With PBEsol, we obtain for Al$_2$Ga$_2$InP$_5$ [Cm, #8] a calculated E$_g$ (direct) of 1.388 eV.
Calculations on AgCaSeI [R$\bar{3}$m, #166] with DD-PBE0 yield a calculated E$_g$ (direct) of 2.881 eV.